Computed values

At the r2SCAN level, FeIr3 [C2/m] shows a total magnetic moment per atom of 0.00 μ_B/atom. At the r2SCAN+U level, NbWO4 [Cmmm] shows a total magnetic moment per atom of 0.00 μ_B/atom. According to r2SCAN+U, KCe(SO4)2 [P-1] has a total magnetic moment per atom of 0.08 μ_B/atom. At the r2SCAN level, FePd6Au2 [C2/m] shows a total magnetic moment per atom of 0.56 μ_B/atom. According to r2SCAN+rVV10, Rb2PuSnSe4 [P2/m] has a total magnetic moment per atom of 0.00 μ_B/atom. According to r2SCAN, TiFe3C (titanium iron carbide) [Pm-3m] has a total magnetic moment per atom of 0.35 μ_B/atom. According to r2SCAN+U, YbCrF6 (ytterbium chromium fluoride) [R-3] has a total magnetic moment per atom of 0.25 μ_B/atom. At the r2SCAN level, YMnNiP2 [I-4m2] shows a total magnetic moment per atom of 0.00 μ_B/atom. At the r2SCAN level, PuPb3 intermetallic [Pm-3m] shows a total magnetic moment per atom of 0.00 μ_B/atom. According to r2SCAN+rVV10, C10H12CuN4O6 [P-1] has a total magnetic moment per atom of 0.00 μ_B/atom. At the r2SCAN level, Cu2CoSn3S8 [R-3m] shows a total magnetic moment per atom of 0.07 μ_B/atom. At the r2SCAN level, ZrMn4Al intermetallic [F-43m] shows a total magnetic moment per atom of 0.00 μ_B/atom.